Crystal	Symmetry	System	Functional	Remark	Result
4H-SiC	-	substitutional Er impurity at the C site, 2a site (0, 0, 0.19), most favorable growth conditions for the defect	r2SCAN with HSE06 band edges	further charges may be stable	E_form at the VBM (q = +3) 5.88 eV; E_form at the VBM (q = +2) 7.14 eV; E_form at the VBM (q = +1) 9.22 eV; E_form at the VBM (q = 0) 11.89 eV; E_form at the VBM (q = -1) 14.47 eV
RbH2PO3	P21/c	O-site vacancy, 4e site (0.33, 0.13, 0.76), in equilibrium with the decomposition products of the host	r2SCAN with HSE06 band edges	further charges may be stable	E_form at the VBM (q = +2) -5.56 eV; E_form at the VBM (q = 0) 0.32 eV
K2Ca6Si4O15	P2/c	substitutional Al impurity at the Si site, 4g (0.22, 0.21, 0.24), in the defect's most favourable growth limit	r2SCAN with HSE06 band edges	-	E_form at the VBM (q = +1) 1.74 eV; E_form at the VBM (q = 0) 1.66 eV; E_form at the VBM (q = -1) 2.95 eV
ordered Ga0.75Al0.25N	Cm	substitutional Mg impurity at the Al site, Δμ at the growth limit of lowest defect ΔH_f	r2SCAN with HSE06 band edges	further charges may be stable	E_form at the VBM (q = 0) 2.09 eV; E_form at the VBM (q = -1) 2.60 eV
barite (BaSO4)	-	native O interstitial, Δμ at the growth limit of lowest defect ΔH_f	r2SCAN with HSE06 band edges	-	E_form at the VBM (q = +2) 1.56 eV; E_form at the VBM (q = +1) 1.88 eV; E_form at the VBM (q = 0) 3.28 eV; E_form at the VBM (q = -1) 6.41 eV; E_form at the VBM (q = -2) 10.80 eV
chalcopyrite CdSiSb2	-	substitutional In impurity at the Cd site, Δμ at the growth limit of lowest defect ΔH_f	r2SCAN+rVV10 with HSE06 band edges	-	E_form at the VBM (q = +1) 0.01 eV; E_form at the VBM (q = 0) 0.94 eV; E_form at the VBM (q = -1) 2.25 eV
CuHg2BS4	I-4	substitutional La impurity at the Hg site, 2c position, (x, y, z) = (0, 0.5, 0.25), growth chemical potentials minimizing the defect's E_form	r2SCAN with HSE06 band edges	-	E_form at the VBM (q = +1) 0.47 eV; E_form at the VBM (q = 0) 1.72 eV; E_form at the VBM (q = -1) 3.19 eV
Cd2ZnS3	Imm2	H at an interstitial site, Δμ at the growth limit of lowest defect ΔH_f	r2SCAN with HSE06 band edges	-	E_form at the VBM (q = +1) 0.09 eV; E_form at the VBM (q = -1) 4.20 eV
La4Bi2S9	Pnma	Pb on Bi's site, site 4c at 0.43 0.25 0.44, in the growth that favours it most	r2SCAN+rVV10 with HSE06 band edges	further charges may be stable	E_form at the VBM (q = +1) 0.71 eV; E_form at the VBM (q = -1) 1.25 eV
Y3ScO6	Ia-3	substitutional Ni impurity at the Sc site, Δμ at the growth limit of lowest defect ΔH_f	r2SCAN with HSE06 band edges	-	E_form at the VBM (q = -3) 13.33 eV
γ-Ca2SiO4	Pnma	N on O's site, site 4c at 0.41 0.25 0.25, in the growth that favours it most	r2SCAN with HSE06 band edges	-	E_form at the VBM (q = +1) 1.06 eV; E_form at the VBM (q = 0) 2.18 eV; E_form at the VBM (q = -1) 5.01 eV
MgCd2S3	Imm2	native S interstitial, Δμ at the growth limit of lowest defect ΔH_f	r2SCAN with HSE06 band edges	-	E_form at the VBM (q = +3) 1.17 eV; E_form at the VBM (q = +2) 0.98 eV; E_form at the VBM (q = +1) 0.87 eV; E_form at the VBM (q = 0) 1.53 eV; E_form at the VBM (q = -1) 4.79 eV; E_form at the VBM (q = -2) 7.46 eV